cubic SrTiO3 (Pm-3m), C on O's site by HSE06 hybrid DFT (remark: the host's gap is unsure) -> E(4+/2−) - E_VBM 2.73 eV, E_CBM - E(4+/2−) 0.61 eV
zinc-blende AlAs (F-43m), C on As's site next to a vacancy of As, in its lowest form at each charge by r2SCAN meta-GGA (remark: not checked against measurements) -> E(2+/0) - E_VBM 0.35 eV, rate of change with pressure of E_T − E_V for the (+2/0) level -86 meV/GPa, pressure coefficient of the depth of the (+2/0) charge transition level below the conduction band edge 66 meV/GPa
beta-Si3N4 (P63/m), Rh on Si's site, net spin 1 μB at charge -4 and 0 μB at charge -5 by HSE06 hybrid DFT (remark: an unsure charge correction) -> E(4−/5−) - E_VBM 5.60 eV, E_CBM - E(4−/5−) 0.17 eV
monoclinic HfO2 (P21/c), Mo on Hf's site, net spin 2 μB at charge -2 and 1 μB at charge -3 by r2SCAN meta-GGA (remark: one charge is never the lowest (negative U); one charge would lose its carrier to a band; this method missed its lab check) -> E(2−/3−) - E_VBM 4.79 eV, E_CBM - E(2−/3−) -0.20 eV
C (Fd3̄m, #227), Al at an interstitial site (Alᵢ) by r2SCAN with HSE06 band edges (remark: a lower state may be missing; not converged with the cell's size; the host's gap may be too narrow) -> E(0/−) - E_VBM 2.56 eV, E_CBM - E(0/−) 2.73 eV, E(−/2−) - E_VBM 4.57 eV, E_CBM - E(−/2−) 0.73 eV
ZrHfO₄ (Pc, #7), vacant O site (VO), on the O site with 2 Hf + 2 Zr neighbours at a mean 2.19 Å, net spin 1 μB at charge +1 and 0 μB at charge 0, in a metastable form at charge +1 by r2SCAN meta-GGA (remark: this method missed its lab check) -> E(+/0) - E_VBM 3.07 eV, E_CBM - E(+/0) 1.40 eV
monoclinic ZrO₂ (P2₁/c, #14), Ar at an interstitial site (Arᵢ) by G₀W₀@r2SCAN + r2SCAN relaxation energies (remark: the carriers may be the host's own; a lower state may be missing; the host's gap may be too narrow; the carriers probably lie mostly on the host's atoms; not converged with the cell's size; not checked against measurements) -> E(2+/0) - E_VBM 1.67 eV, E(0/−) - E_VBM 5.15 eV
Al₇GaN₈ (Cm, #8), As dopant on a Ga site (AsGa), an ordered alloy by DD-RSH-CAM -> E(2+/0) - E_VBM 3.90 eV, E_CBM - E(2+/0) 2.09 eV, E(0/2−) - E_VBM 5.14 eV, E_CBM - E(0/2−) 0.85 eV
zinc-blende CdS, H dopant on a S site (HS) by HSE06 + a hydrogenic model with r2SCAN's band mass (remark: this method missed its lab check) -> E(+/0) - E_VBM 2.08 eV, E_CBM - E(+/0) 0.03 eV
4H-SiC (P63mc), interstitial Pt, net spin 1 μB at charge -1 and 0 μB at charge -2 by r2SCAN meta-GGA (remark: this method missed its lab check) -> E(−/2−) - E_VBM 2.59 eV, E_CBM - E(−/2−) 0.02 eV
LiNbO3-type TaLiO₃, Zr dopant on a Ta site (ZrTa) by HSE06 hybrid DFT (remark: less sure for a partly filled d or f shell; the host's gap is unsure) -> E(3+/−) - E_VBM 1.11 eV, E_CBM - E(3+/−) 4.38 eV
Ge, substitutional Ba (BaGe) by G₀W₀@r2SCAN + r2SCAN relaxation energies (remark: an unsure finite-size correction; a charge may not be stable; not converged with the cell's size; spin-orbit coupling matters here, and is left out; not checked against measurements) -> E(−/2−) - E_VBM 0.60 eV
Al₇InN₈ (Cm, #8), Fe at an interstitial site (Feᵢ), an ordered alloy by r2SCAN with HSE06 band edges (remark: a lower state may be missing; less sure for a partly filled d or f shell; an unsure finite-size correction; the host's gap may be too narrow) -> E(3+/2+) - E_VBM 0.74 eV, E_CBM - E(3+/2+) 3.79 eV
α-TeO₂ (P4₁2₁2, #92), Si dopant on a Te site (SiTe) by DD-RSH-CAM (remark: the host's gap may be too wide) -> E(0/2−) - E_VBM 3.56 eV, E_CBM - E(0/2−) 1.37 eV
Si, vacancy-H pair (Va_Si–Hᵢ), net spin 1 μB at charge 0 and 2 μB at charge -1 by HISS (remark: the spin is unsure; this method missed its lab check) -> E(0/−) - E_VBM 0.96 eV, E_CBM - E(0/−) 0.46 eV
alpha-GeTe (R3m), interstitial O by HSE06 hybrid DFT (remark: a lower state may be missing; spin-orbit coupling matters here, and is left out; this method missed its lab check) -> E(0/2−) - E_VBM 0.09 eV, E_CBM - E(0/2−) 0.63 eV
MgO (Fm-3m), interstitial Co by HSE06 hybrid DFT (remark: a lower state may be missing; less sure for a partly filled d or f shell; the host's gap may be too narrow; this method missed its lab check) -> E(3+/2+) - E_VBM 0.41 eV, E_CBM - E(3+/2+) 6.13 eV, E(2+/+) - E_VBM 2.65 eV, E_CBM - E(2+/+) 3.88 eV, E(+/0) - E_VBM 5.03 eV, E_CBM - E(+/0) 1.51 eV
2H-MoS₂ (P6₃/mmc, #194), Si dopant on a S site (SiS) by HSE06 hybrid DFT (remark: a charge may not be stable) -> E(−/2−) - E_VBM 1.17 eV, E_CBM - E(−/2−) 0.28 eV
GaAs, Pb dopant on a Ga site (PbGa) by HSE06 hybrid DFT (remark: spin-orbit coupling matters here, and is left out; this method missed its lab check) -> E(+/0) - E_VBM 1.34 eV, E_CBM - E(+/0) 0.02 eV; vs measured: GaAs (F-43m): defect level below the conduction band = 0.0058 eV (for Pb, donor)
quartz (SiO₂) (P3₂21, #154), Se dopant on an O site (SeO), net spin 2 μB at charge +2 and 1 μB at charge +1, in a metastable form at charge +1 by DD-r2SCAN (remark: the spin is unsure) -> E(2+/+) - E_VBM 3.24 eV, E_CBM - E(2+/+) 7.34 eV
an extra Rh atom in amorphous HfO2, mean over cells' lowest sites by r2SCAN+rVV10 on r2SCAN geometries (remark: not checked against measurements; a learned potential made the glass) -> E(3+/+) - E_VBM 1.36 eV, E(+/0) - E_VBM 2.82 eV, E(0/−) - E_VBM 2.98 eV
CuAu-type GaInAs₂, Ir dopant on a Ga site (IrGa), net spin 1 μB at charge +1 and 2 μB at charge 0 by DD-r2SCAN (remark: the spin is unsure) -> E(+/0) - E_VBM 0.42 eV, E_CBM - E(+/0) 0.23 eV
cubic BN, Ti at an interstitial site (Tiᵢ) by G₀W₀@r2SCAN + r2SCAN relaxation energies (remark: a lower state may be missing; not converged with the cell's size; less sure for a partly filled d or f shell; the host's gap may be too narrow; not checked against measurements) -> E(0/−) - E_VBM 5.73 eV
free-standing 2H-MoSe₂ monolayer with C at the Se site by dielectric-dependent range-separated hybrid r2SCAN (remark: the defect holds the carrier little better than the perfect sheet does; such values missed their lab check) -> E(−/2−) - E_VBM 2.61 eV, E_CBM - E(−/2−) -0.18 eV, (-1/-2) transition level referenced to vacuum -3.37 eV